First-principles data

MS2 gives Sn substituting for As (site 1 of 3) in Ga4PAs3 (R3m) (1 in 12) (remark: doubtful: the moment doesn't fit the electron count, so bands are partly filled on this k-mesh) a M_tot per cell of 0.556 μB and a largest atomic spin magnetic moment of 0.138 μB.